We ran r²SCAN on an In atom (bonded to 5 O; 4.00 Å from the defect) at an O vacancy (charge +2; the missing O was bonded to 3 In; nearest metals In at 1.9 Å, In at 2.0 Å, In at 2.2 Å, In at 3.7 Å and In at 3.9 Å) in amorphous In-Zn oxide (In:Zn = 5:1) (remark: not checked against measurements; a learned potential made the glass; without the cell's charged background, about 0.2 eV higher per unit of positive charge; with the core hole its sign may differ) and found that its In 1s XPS binding energy shift (initial-state approximation) referenced to the mean of all In sites in the defect-free film is -0.12 eV and its initial-state contribution to the In 1s binding energy shift, referenced to the same atom with no defect present is 0.15 eV.
When an In atom (bonded to 5 O; to 6 O without the defect; 2.34 Å from the defect) at an O vacancy (charge 0; the missing O was bonded to 2 In, 1 Ga and 1 Zn; nearest metals In at 2.3 Å, In at 2.4 Å, Zn at 2.5 Å, Ga at 3.0 Å and Zn at 3.2 Å) in amorphous In-Ga-Zn oxide (In:Ga:Zn = 2:1:3) is calculated with r²SCAN (remark: not checked against measurements; a learned potential made the glass; with the core hole its sign may differ), the In 1s XPS binding energy shift (initial-state approximation) referenced to the mean of all In sites in the defect-free film is 0.17 eV and the initial-state contribution to the In 1s binding energy shift, referenced to the same atom with no defect present is 0.22 eV.
We ran r²SCAN on an In atom (bonded to 5 O; 2.88 Å from the defect) at interstitial H (charge +1; as a hydroxyl; nearest metals Ga at 2.6 Å, Zn at 2.6 Å, In at 2.7 Å, In at 2.7 Å and In at 2.7 Å) in amorphous In-Ga-Zn oxide (In:Ga:Zn = 2:3:1) (remark: not checked against measurements; a learned potential made the glass; the structure isn't a minimum in HSE06; includes a lasting rearrangement of the glass; without the cell's charged background, about 0.2 eV higher per unit of positive charge; with the core hole its sign may differ) and found that its In 1s XPS binding energy shift (initial-state approximation) referenced to the mean of all In sites in the defect-free film is 0.18 eV and its initial-state contribution to the In 1s binding energy shift, referenced to the same atom with no defect present is 0.00 eV.
When an In atom (neighbours O at 2.01, 2.12, 2.13, 2.23 and 2.27 Å; nearest metal Ga at 3.37 Å; 2.29 Å from the defect) at an O vacancy (charge +2; the missing O was bonded to 3 In and 1 Ga; nearest metals In at 2.1 Å, Ga at 2.2 Å, In at 2.3 Å, In at 2.6 Å and Ga at 3.4 Å) in amorphous In-Ga oxide (In:Ga = 1:1) is calculated with r²SCAN (remark: not checked against measurements; a learned potential made the glass; without the cell's charged background, about 0.2 eV higher per unit of positive charge; with the core hole its sign may differ), the In 1s XPS binding energy shift (initial-state approximation) referenced to the mean of all In sites in the defect-free film is 0.38 eV and the initial-state contribution to the In 1s binding energy shift, referenced to the same atom with no defect present is 0.78 eV.
We ran r²SCAN on an In atom (with a share of the trapped electrons; neighbours O at 2.14, 2.21 and 2.25 Å; nearest metal Zn at 2.72 Å; 1.44 Å from the defect) at an O vacancy with one H 2.1 Å away (charge -1; as H on metal; the missing O was bonded to 2 In and 2 Zn; the metals nearest to the vacant site are In at 1.4 Å, Zn at 2.2 Å, Zn at 2.6 Å, Zn at 2.7 Å and In at 2.7 Å) in a-In–Ga–Zn–O with cation ratio In:Ga:Zn = 5:1:6 (remark: not checked against measurements; a learned potential made the glass; the structure isn't a minimum in HSE06; it may ionize in a larger cell; metals trap two of the electrons, and in HSE06 such forms are almost never as stable as charge +1; without the cell's charged background, about 0.2 eV higher per unit of positive charge; with the core hole its sign may differ) and found that its In 1s XPS binding energy shift (initial-state approximation) referenced to the mean of all In sites in the defect-free film is 0.37 eV and its initial-state contribution to the In 1s binding energy shift, referenced to the same atom with no defect present is 0.08 eV.
When an In atom (bonded to 6 O; 3.19 Å from the defect) at an O vacancy holding one H (charge +1; as H on metal; the missing O was bonded to 1 In and 2 Ga; nearest metals Ga at 1.9 Å, In at 2.3 Å, Ga at 2.5 Å, Ga at 2.8 Å and Ga at 3.5 Å) in a-InGaO (In:Ga = 1:2) is calculated with r²SCAN (remark: not checked against measurements; a learned potential made the glass; without the cell's charged background, about 0.2 eV higher per unit of positive charge; with the core hole its sign may differ), the In 1s XPS binding energy shift (initial-state approximation) referenced to the mean of all In sites in the defect-free film is 0.02 eV and the initial-state contribution to the In 1s binding energy shift, referenced to the same atom with no defect present is 0.04 eV.
We ran r²SCAN on an In atom (bonded to 6 O; 3.95 Å from the defect) at an O vacancy holding one H (charge +1; as H on metal; the missing O was bonded to 3 In and 1 Zn; nearest metals Zn at 2.0 Å, In at 2.1 Å, In at 2.2 Å, In at 2.8 Å and In at 3.5 Å) in a-InZnO (In:Zn = 2:1) (remark: not checked against measurements; a learned potential made the glass; without the cell's charged background, about 0.2 eV higher per unit of positive charge; with the core hole its sign may differ) and found that its In 1s XPS binding energy shift (initial-state approximation) referenced to the mean of all In sites in the defect-free film is 0.02 eV and its initial-state contribution to the In 1s binding energy shift, referenced to the same atom with no defect present is 0.07 eV.
We ran r²SCAN on an In atom (bonded to 5 O; 2.70 Å from the defect) at an O vacancy holding one H (charge +1; as H on metal; the missing O was bonded to 3 In and 1 Zn; nearest metals In at 2.1 Å, In at 2.2 Å, Zn at 2.6 Å, In at 2.7 Å and Zn at 2.9 Å) in a-In–Ga–Zn–O with cation ratio In:Ga:Zn = 3:1:1 (remark: not checked against measurements; a learned potential made the glass; without the cell's charged background, about 0.2 eV higher per unit of positive charge; with the core hole its sign may differ) and found that its In 1s XPS binding energy shift (initial-state approximation) referenced to the mean of all In sites in the defect-free film is 0.41 eV and its initial-state contribution to the In 1s binding energy shift, referenced to the same atom with no defect present is 0.09 eV.